DFT results

At the scalar-relativistic r2SCAN level, a pair of neutral Kr and Ba atoms in vacuum (lowest electronic state found, relative to the separate atoms) (remark: not checked against measurements) shows a pair interaction energy at an interatomic distance of 0.8 Å of 600.4 eV, a pair interaction energy at an interatomic distance of 0.9 Å of 386.2 eV, a pair interaction energy at an interatomic distance of 1 Å of 260.9 eV, a pair interaction energy at an interatomic distance of 1.1 Å of 182.1 eV, a pair interaction energy at an interatomic distance of 1.2 Å of 129.0 eV and a pair interaction energy at an interatomic distance of 1.3 Å of 92.15 eV. At the scalar-relativistic ωB97M-V level, a pair of neutral Ne and I atoms in vacuum (lowest electronic state found, relative to the separate atoms) (remark: not checked against measurements) shows a pair interaction energy at an interatomic distance of 3 Å of 0.026 eV. According to scalar-relativistic ωB97M-V, a pair of neutral K and Tl atoms in vacuum (lowest electronic state found, relative to the separate atoms) (remark: not checked against measurements; lacks spin-orbit coupling, which matters here) has a pair interaction energy at an interatomic distance of 2.8 Å of 0.043 eV and a pair interaction energy at an interatomic distance of 3 Å of -0.249 eV. According to scalar-relativistic MP2, an isolated pair of neutral Al and In atoms (lowest electronic state found, relative to the separate atoms) (remark: not checked against measurements) has a pair interaction energy at an interatomic distance of 0.2 Å of 11316.5 eV, a pair interaction energy at an interatomic distance of 0.25 Å of 6961.9 eV, a pair interaction energy at an interatomic distance of 0.3 Å of 4617.4 eV, a pair interaction energy at an interatomic distance of 0.35 Å of 3219.1 eV, a pair interaction energy at an interatomic distance of 0.4 Å of 2277.2 eV and a pair interaction energy at an interatomic distance of 0.45 Å of 1634.5 eV. At the scalar-relativistic Hartree-Fock level, a pair of neutral Na and Hf atoms in vacuum (lowest electronic state found, relative to the separate atoms) (remark: not checked against measurements; lacks spin-orbit coupling, which matters here) shows a pair interaction energy at an interatomic distance of 1.5 Å of 14.84 eV, a pair interaction energy at an interatomic distance of 1.6 Å of 10.59 eV, a pair interaction energy at an interatomic distance of 1.8 Å of 5.755 eV, a pair interaction energy at an interatomic distance of 2 Å of 3.373 eV, a pair interaction energy at an interatomic distance of 2.2 Å of 2.068 eV and a pair interaction energy at an interatomic distance of 2.4 Å of 1.316 eV. At the scalar-relativistic Hartree-Fock level, a pair of neutral Sb and Pt atoms in vacuum (lowest electronic state found, relative to the separate atoms) (remark: not checked against measurements; lacks spin-orbit coupling, which matters here) shows a pair interaction energy at an interatomic distance of 2 Å of 2.676 eV and a pair interaction energy at an interatomic distance of 2.2 Å of 0.322 eV. According to scalar-relativistic r2SCAN, a pair of neutral W and Au atoms in vacuum (lowest electronic state found, relative to the separate atoms) (remark: not checked against measurements; lacks spin-orbit coupling, which matters here) has a pair interaction energy at an interatomic distance of 1.8 Å of 5.728 eV, a pair interaction energy at an interatomic distance of 2 Å of 0.229 eV, a pair interaction energy at an interatomic distance of 2.2 Å of -1.940 eV and a pair interaction energy at an interatomic distance of 2.4 Å of -2.599 eV. According to scalar-relativistic ωB97M-V, a pair of neutral Mn and Ge atoms in vacuum (lowest electronic state found, relative to the separate atoms) (remark: not checked against measurements) has a pair interaction energy at an interatomic distance of 2 Å of -0.245 eV and a pair interaction energy at an interatomic distance of 2.2 Å of -1.005 eV. At the scalar-relativistic PBE0 level, a homonuclear pair of neutral tantalum atoms in isolation (lowest electronic state found, relative to the separate atoms) (remark: not checked against measurements; lacks spin-orbit coupling, which matters here) shows a pair interaction energy at an interatomic distance of 1.1 Å of 151.8 eV, a pair interaction energy at an interatomic distance of 1.2 Å of 90.66 eV, a pair interaction energy at an interatomic distance of 1.3 Å of 53.51 eV, a pair interaction energy at an interatomic distance of 1.4 Å of 30.67 eV, a pair interaction energy at an interatomic distance of 1.5 Å of 16.74 eV and a pair interaction energy at an interatomic distance of 1.6 Å of 8.226 eV. At the scalar-relativistic ωB97M-V level, a pair of neutral Pt and Pb atoms in vacuum (lowest electronic state found, relative to the separate atoms) (remark: not checked against measurements) shows a pair interaction energy at an interatomic distance of 0.45 Å of 8292.0 eV, a pair interaction energy at an interatomic distance of 0.5 Å of 5769.3 eV, a pair interaction energy at an interatomic distance of 0.6 Å of 3034.1 eV, a pair interaction energy at an interatomic distance of 0.7 Å of 1714.8 eV, a pair interaction energy at an interatomic distance of 0.8 Å of 1010.6 eV and a pair interaction energy at an interatomic distance of 0.9 Å of 616.5 eV. At the scalar-relativistic LDA level, a pair of neutral Pd and Cs atoms in vacuum (lowest electronic state found, relative to the separate atoms) (remark: not checked against measurements) shows a pair interaction energy at an interatomic distance of 0.35 Å of 9233.3 eV, a pair interaction energy at an interatomic distance of 0.4 Å of 6410.9 eV, a pair interaction energy at an interatomic distance of 0.45 Å of 4638.3 eV, a pair interaction energy at an interatomic distance of 0.5 Å of 3434.0 eV, a pair interaction energy at an interatomic distance of 0.6 Å of 1936.9 eV and a pair interaction energy at an interatomic distance of 0.7 Å of 1122.0 eV. According to scalar-relativistic CCSD(T), a pair of neutral I and Ta atoms in vacuum (lowest electronic state found, relative to the separate atoms) (remark: not checked against measurements; lacks spin-orbit coupling, which matters here) has a pair interaction energy at an interatomic distance of 1.8 Å of 9.656 eV and a pair interaction energy at an interatomic distance of 2.2 Å of -1.284 eV.